Computed values

Q: What does ωB97M-V/SMD//B3LYP-D4 with no outer waters give for the [Cu(C₅H₇O₂)₂(H₂O)₂] species in an aqueous medium (octahedral, doublet, ligand bound by 4 carbonyl O; ligand, in any protonation state: acetylacetonate)?
A: The Wiberg bond order from Cu to the ligand's carbonyl O is 0.21 and the WBI(Cu–OH₂) is 0.05.

Q: What does HSE06-D3//r2SCAN+rVV10 give for MeOH adsorbed on GaN(10-10), with one F on each top Ga and one H on each top N (intact molecule, surface coverage 1.01 nm^-2) (remark: not checked against measurements)?
A: The adsorption energy (negative if bound) is -0.80 eV.

Q: What does ωB97M-V/C-PCM//B3LYP-D4 give for F⁻-assisted hydrolysis of the Si–O bond in Si(OSiH₃)₂F-OSiH₃ (SiO₂ cluster model) in aqueous solution (with 3 extra explicit water molecules and 1 M etchant, via an associative route) (remark: this method missed its lab check)?
A: The ΔG(INT4) vs. separated reactants (adduct, 25 °C) is 40.0 kJ/mol and the ΔG(TS4) vs. separated reactants (Si–O cleavage, 25 °C) is 44.8 kJ/mol.

Q: What does r²SCAN give for an In atom (bonded to 6 O; 3.36 Å from the defect) at interstitial H (charge +1; as a hydroxyl; nearest metals Zn at 2.5 Å, In at 2.6 Å, Zn at 2.6 Å, Zn at 2.6 Å and In at 3.0 Å) in amorphous In-Zn oxide (In:Zn = 1:2) (remark: such values missed their lab check, which had only other elements; a learned potential made the glass; includes a lasting rearrangement of the glass; the sign means little, as η is near 1)?
A: The ¹¹⁵In C_Q is -113 MHz and the quadrupole asymmetry parameter η is 0.99.

Q: What does r2SCAN+rVV10 give for an N atom (in C4H12NSi; bonded to 2 C and Si, and to Ta of the surface) of reacted SiMe2(NMe2)2 (split into C4H12NSi (on Ta), C2H5N (on Ta) and H (on Ta)) on uncovered (110) face of tantalum (adsorbed at an areal density of 0.81/nm²) (remark: other products may be lower)?
A: The shortest N-C bond distance is 1.47 Å, the longest N–C bond length is 1.48 Å, the interatomic distance between bonded N and Si atoms is 1.86 Å, the nitrogen–tantalum bond distance to the surface is 2.30 Å and the z − z(top heavy atom of the adsorbate-free surface) is 2.5 Å.

Q: What does DD-RSH-CAM give for interstitial Ar in alpha-MoO3 (Pnma) (remark: the guest may have taken a host atom's site; this charge state isn't settled)?
A: The distance between Ar and its nearest neighbor O in the -2 charge state is 2.63 Å.

Q: What does LAK on r2SCAN geometries give for a Ga atom (bonded to 5 O at 1.88 to 1.96 Å) in amorphous indium gallium oxide with an atomic In:Ga ratio of 2:1 (pristine structure from quench run 5) (remark: such values missed their lab check; a learned potential made the glass)?
A: The ⁷¹Ga quadrupolar coupling constant C_Q is 23.9 MHz.

Task: estimate the r2SCAN+rVV10 on rev-vdW-DF2 geometries result for an ordered monolayer of the carboxylic acid C7HF5O2 (R-COOH → RCOO* + H*, R = pentafluorophenyl, H* on a surface anion) on bare monoclinic HfO₂(001) substrate (remark: not checked against measurements; the surface may rebuild to a lower form; a small difference, which magnifies errors; at one density or more, includes a rearrangement of the surface).
Answer: energy change per molecule added on taking the packing density from 2.53 to 3.79 per nm² (negative if energy is released) -2.7 eV

Task: estimate the optB88-vdW//rev-vdW-DF2 result for the surface reaction SiCl₂N(CH₃)₂_ads → SiClN(CH₃)₂_ads + Cl_ads on tetragonal MoSi₂(110) terminated by both Mo and Si atoms (remark: not checked against measurements).
Answer: energy change of the surface reaction, each species adsorbed on its own -0.26 eV

Task: estimate the r2SCAN+rVV10 result for a Cl atom (bonded to 2 Zn of the surface) of reacted AlCl3 (split into AlCl2 (on F and O) and Cl (on Zn)) on fluorinated wurtzite ZnO(10-10) (F coverage 11.9 nm⁻²) (adsorbed at an areal density of 0.75/nm²) (remark: the surface is metastable, as it has a lower form; other products may be lower).
Answer: shortest Cl(adsorbate)–Zn(surface) bond length 2.27 Å, Cl-Zn bond length to surface (max) 2.29 Å and z − z(top heavy atom of the adsorbate-free surface) -0.1 Å

Q: What does RPBE on r2SCAN+rVV10 geometries give for a shorted capacitor of wurtzite Zn0.67Mg0.33O (0001) between W(110) electrodes (8 cation planes thick, ordered alloy with zigzag chains of the rarer cation, bcc W strained to fit the film, single domain) (remark: not checked against measurements; the electrode is strained by up to 5.7%; an interface reacted; carriers spilled into the film in r2SCAN+rVV10, so barriers and fields reflect a pinned band edge, not the interface)?
A: The Ez in the film (+z along the out-of-plane polarization) is 3.5 MV/cm.

Task: estimate the GGA-PBEsol result for randomly placed Mo atoms on Ti sites in TiN (Fm-3m) (2.9 per 100 lattice sites, or 6% of the Ti sites).
Answer: theoretical density 5.73 g cm⁻³ and volume change relative to the perfect crystal with the same number of lattice sites (uncertainty at least 0.5 percentage points) 0.3 %

Task: estimate the r2SCAN+rVV10 on r2SCAN geometries result for one impact of a neutral 75 eV Ar atom on F-modified Si(100) (13.5 F nm⁻² added to the bare p(2×2) buckled-dimer reconstruction) (impinging along the normal, 0.1 Å off the middle of the widest gap between top atoms, lateral distances 1.44 Å to F sitting 0.5 Å below the top and 0.89 Å to Si sitting 3.5 Å below the top, 0 K slab, when the force on the projectile peaks) (remark: not checked against measurements; one trajectory, not a mean).
Answer: E_pot − E_pot(slab at rest, projectile at ∞) 33.00 eV

Task: estimate the GGA-PBEsol result for Ag randomly substituted for W in W (Im-3m, #229) (N_defects/N_sites = 6.0/100).
Answer: theoretical density 19.1 g cm⁻³ and volume change relative to the perfect crystal with the same number of lattice sites (uncertainty at least 0.5 percentage points) 0.3 %

Task: estimate the r2SCAN ΔSCF on r2SCAN+rVV10 geometries result for a C atom (bonded to H and 2 C; one of 3 alike) of intact adsorbed Sc(MeCp)3 on low-cristobalite SiO₂ (101) facet terminated by single silanols at 4.9/nm² (adsorbed at an areal density of 0.61/nm²) (remark: not checked against measurements; partly dissociated, with a bond stretched by over 18%).
Answer: core-level C 1s binding-energy shift (relative to C bonded to H, 2 C and Sc in gaseous Sc(MeCp)3, a mean over 3 such atoms) -0.92 eV, initial-state part of the C 1s shift (relative to C bonded to H, 2 C and Sc in gaseous Sc(MeCp)3, a mean over 3 such atoms) -0.32 eV and final-state (screening) part of the C 1s shift (relative to C bonded to H, 2 C and Sc in gaseous Sc(MeCp)3, a mean over 3 such atoms) -0.60 eV

Q: What does r²SCAN give for an O atom (bonded to 1 Ga and 2 Zn; to 2 Ga and 2 Zn without the defect; 2.79 Å from the defect) at interstitial H (charge -1; as a hydroxyl; nearest metals Ga at 2.3 Å, Ga at 2.5 Å, Ga at 2.5 Å, Ga at 2.9 Å and In at 3.3 Å) in amorphous multicomponent oxide with In, Ga and Zn cations in a mole ratio of 1:4:1 (remark: not checked against measurements; a learned potential made the glass; metals trap two of the electrons, and in HSE06 such forms are almost never as stable as charge +1; includes a lasting rearrangement of the glass; without the cell's charged background, about 0.2 eV higher per unit of positive charge; with the core hole its sign may differ)?
A: The initial-state O 1s binding energy relative to the average for oxygen in the defect-free film is -0.59 eV and the change in the atom's initial-state O 1s binding energy on introducing the defect is -0.35 eV.

Q: What does HSE give for a near-interface V_Si for HfO₂/SiO₂ on Si₀.₇₅Ge₀.₂₅(001) with the in-plane lattice constant of Si (3.1 Å into the Si₀.₇₅Ge₀.₂₅ from interface 4, the lower (001) face of Si₀.₇₅Ge₀.₂₅ against SiO₂, site bonded to 2 Ge + 2 Si) (remark: one site in one model; a nearby site is lower; a lower state of another sort isn't counted; not converged with the cell's size; this method missed its lab check)?
A: The Franck–Condon (vertical) charge transition level, 0 → -1, above the Si₀.₇₅Ge₀.₂₅ valence band edge is 0.81 eV, the relaxation energy after the vertical transition from charge 0 to -1 is 0.47 eV, the Franck–Condon (vertical) charge transition level, -1 → 0, above the Si₀.₇₅Ge₀.₂₅ valence band edge is 0.05 eV, the relaxation energy after the vertical transition from charge -1 to 0 is 0.29 eV and the ΔQ (0/-1) is 11.3 amu^½ Å.

Task: estimate the ωB97M-V/SMD//B3LYP-D4 result for the aqueous cleavage of the Si-O bond of Si(CH₃)₂-O in the ring Si(CH₃)₂O(SiH₂O) (a cluster model of a low-k organosilicate) by HF (with 3 extra explicit water molecules and 1 M etchant, via an associative route) (remark: this method missed its lab check; a structure keeps a stray imaginary mode).
Answer: Gibbs energy of activation for TS1 measured from the separated reactants (Si-F formation and H transfer, 25 °C) 36.2 kJ/mol, G_rel of the intermediate (adduct, 25 °C, separated reactants as reference) 26.1 kJ/mol and ΔG‡(TS2) with respect to the separated reactants for Si–O bond scission at 25 °C 32.9 kJ/mol

Q: What does harmonic transition-state theory on RPBE//rev-vdW-DF2 give for the reaction Ru(C2H5)Cp(CO)2* → RuCp(CO)2* + C2H5* on Ru(10-15) precovered with 8.9 CO per nm² (supercell area of 1.69 nm²) (remark: the barrier may be far too high, as the path may not begin at the reactant's lowest pose; may be too fast, as any rise to the separated fragments isn't counted; the reactant is unbound in this method, so this means little)?
A: The log10(kf/s⁻¹) at 200 °C is 6.5, the log10(kf/s⁻¹) at 300 °C is 7.8 and the log10(kf/s⁻¹) at 400 °C is 8.8.

Q: What does r2SCAN with half a core hole give for an O atom (of a hydroxyl; neighbours Ga at 1.88 Å (which has 4 O), In at 2.11 Å (4 O); H at 1.005 Å; 1.0 Å from the defect) at interstitial H (charge +1; as a hydroxyl; nearest metals Ga at 2.4 Å, Ga at 2.5 Å, In at 2.6 Å, Ga at 2.7 Å and In at 3.0 Å) in amorphous In-Ga-Zn oxide (In:Ga:Zn = 1:2:1) (remark: such values missed their lab check; a learned potential made the glass)?
A: The ΔE_onset (O K-edge XAS, relative to the same atom without the defect) is 1.98 eV and the centre-of-gravity shift of the O K-edge absorption spectrum with respect to the same atom in the defect-free cell is 1.73 eV.

Q: What does one-shot HSE06 on r2SCAN+rVV10 orbitals and geometries give for a free-standing (100) film of 6 cation layers cut from polar orthorhombic (Pca21) Hf0.5Zr0.5O2 (polar axis c, Hf and Zr in alternate planes, 1×2 cell, bare, doped with 1 Ca for Hf and 1 O vacancy per 51 Å² cell, dopants in the outermost cation layer at the face with the lower vacuum level before doping) (remark: not checked against measurements; the k-mesh can miss a band edge)?
A: The IE on the side of the slab with the higher vacuum level before doping is 8.36 eV, the IP at the lower-vacuum-level face (pre-doping) is 7.48 eV, the EA on the side with the higher vacuum level before dopant incorporation is 3.13 eV, the electron affinity at the face with the lower vacuum level before doping is 2.26 eV and the computed band gap (counting any surface states) is 5.2 eV.

Task: estimate the r2SCAN on HSE06 geometries result for the Sr_Hf-W_Hf complex in HfZrO₄ (Pc, #7) (polar orthorhombic phase, Hf and Zr in alternate (001) planes, charge -2, spin 1, about C1 symmetry, nucleus: O with 2 Zr at 2.08 to 2.35 Å, 1 W at 2.12 Å and 1 Hf at 2.21 Å, 2.12 Å from the atom with the most spin).
Answer: nuclear quadrupole coupling constant of ¹⁷O -2.89 MHz and Voronoi spin population of the atom 0.048 electrons

Task: estimate the r2SCAN on HSE06 geometries result for Co on Ge's site in rutile GeO2 (P42/mnm) (charge -2, spin 3/2, about D2h symmetry, nucleus: Co with 6 O at 2.01 Å, part of the defect and with the most spin).
Answer: Voronoi spin population of the atom 2.658 electrons

Q: What does PBEsol on HSE06 geometries give for Ga on Zr's site next to Ti on Zr's site in monoclinic ZrO2 (P21/c) (charge 0, spin 1/2, about C1 symmetry, nucleus: O with 1 Ti at 2.08 Å and 3 Zr at 2.19 to 2.38 Å, 2.47 Å from the atom with the most spin) (remark: a lower, rearranged state exists)?
A: The isotropic hyperfine interaction with the oxygen-17 nucleus is -15.6 MHz, the ¹⁷O dipolar hyperfine coupling T (A∥ = a_iso + 2T) is -16.7 MHz and the Voronoi spin population of the atom is 0.105 electrons.